Computed values

HfTi2Pt4Sb4 in I-42m, #121, p-type transport by HSE06 with spin–orbit coupling => Seebeck coefficient at 900 K (doping 1e+18 per cm³) 751 μV/K, Seebeck coefficient at 900 K (doping 1e+19 per cm³) 563 μV/K, Seebeck coefficient at 900 K (doping 1e+20 per cm³) 366 μV/K, Seebeck coefficient at 900 K (doping 1e+21 per cm³) 180 μV/K
InPSeS3 in P1 by r2SCAN+rVV10 (remark: without LO-TO splitting) => top optical phonon 545 cm⁻¹
antifluorite Rh2As by r2SCAN => resistivity rise at 300 K 0.36 % per K, resistivity at 77 K 0.68 μΩ cm, resistivity of 8nm wire along best of three axes at 300 K 18 μΩ cm, current weighted mean free path at 300 K 23 nm, Drude lifetime at 300 K 27 fs, electronic thermal conductivity by Wiedemann Franz at 300 K 160 W/(m K)
TiGa2 in I4_1/amd, #141 by r2SCAN => superconducting temperature at other mu star (0.10) 0.00 K, superconducting temperature at other mu star (0.16) 0.00 K
Ca2InAlO5 in Cmc2_1, #36 by r2SCAN (remark: signs depend on the cell's orientation) => second-harmonic coefficient (d32) 0.87 pm/V, second-harmonic coefficient (d31) -0.73 pm/V, second-harmonic coefficient (d33) -0.32 pm/V
ZrWO4 in I4_1/amd, #141, at 300 K by r2SCAN+U => cubic forces at classical thermal displacements percent of harmonic 13, four phonon percent of heat carrying phonons scattering 4, tunnelling percent of conductivity 8
Ag2MgSiS4 in I-42m, #121 by r2SCAN => energy above hull 29 meV/atom, cohesive energy 3.75 eV/atom, density 3.80 g/cm³
scheelite-type BaWO4 in I4_1/a, #88, at 600 K by r2SCAN => median free path (heat carriers) 9.6 nm, median speed (heat carriers) 1.9 km/s, median lifetime (heat carriers) 4.1 ps
FeCoP in Pnma, #62 by r2SCAN => mean on site force constant (Fe) 144 N/m, mean on site force constant (Co) 266 N/m, mean on site force constant (P) 254 N/m
TaO2 in Pbca, #61 by r2SCAN with spin–orbit coupling (remark: The undoped crystal's own electrons and holes change the coefficient by 10 μV/K or more up to 10²¹ per cm³ at 300 K, up to 10²¹ at 600 K and up to 10²¹ at 900 K, and the second set's often at heavier doping and lower temperature too. Those values, of which some even have their sign reversed, hang on the overlap, and on giving electrons and holes the same relaxation time. r2SCAN can close a real gap. HSE06 gives these bands a gap of 0.45 eV) => undoped Seebeck coefficient (a, 300 K) 21 μV/K, undoped Seebeck coefficient (a, 600 K) 28 μV/K, undoped Seebeck coefficient (a, 900 K) 17 μV/K, undoped Seebeck coefficient (b, 300 K) -9 μV/K, undoped Seebeck coefficient (b, 600 K) -5 μV/K, undoped Seebeck coefficient (b, 900 K) -14 μV/K
SrCa3(CO3)4 in R32, #155 by r2SCAN (remark: signs depend on the cell's orientation) => second-harmonic coefficient (d11) 1.40 pm/V
K2Se3 in Cmc21 by r2SCAN+rVV10 => rms displacement along one axis at 0 K (K) 0.066 Å, rms displacement along one axis at 0 K (Se) 0.051 Å